BaMg2Sb2 (space group I4/mmm), (101) surface plane, outermost layer Sb, subsurface Mg | r²SCAN+rVV10 | mean in-plane tensile surface stress: 0.2 N/m